Task: estimate the r2SCAN result for a Zn atom (bonded to 3 O; to 4 O without the defect; 2.00 Å from the defect) at an O vacancy (charge 0; the missing O was bonded to 2 In, 1 Ga and 1 Zn; nearest metals Ga at 1.6 Å, In at 1.9 Å, Zn at 2.0 Å, In at 2.3 Å and In at 3.6 Å) in amorphous InGaZnO4 quenched at 270 K/ps (remark: such values missed their lab check; a learned potential made the glass).
Answer: C_Q(⁶⁷Zn) 37.9 MHz and asymmetry ηQ of the quadrupole coupling tensor 0.24